{"compound": "Cd₂HgZnSe₃S", "space_group": "Pmm2", "method": "HSE06 hybrid DFT", "cell volume per atom [Å³ per atom]": 26.6}
{"compound": "ScIrSi3", "space_group": "I4mm", "method": "optB86b-vdW+U", "cell volume per atom [Å³ per atom]": 16.4}